1. low-density amorphous InGaZnO4 (5.24 g/cm³), O atom (bonded to 1 In, 1 Ga and 1 Zn; to 2 In, 1 Ga and 1 Zn without the defect; 2.63 Å from the defect) at an O vacancy holding two H (charge +2; as one H on metal and a hydroxyl; the missing O was bonded to 2 In and 2 Zn; nearest metals Zn at 1.9 Å, Zn at 2.0 Å, In at 2.3 Å, In at 2.7 Å and Ga at 3.5 Å): HSE06 on r2SCAN geometries (remark: such values missed their lab check; a learned potential made the glass) quadrupole coupling C_Q of ¹⁷O 4.00 MHz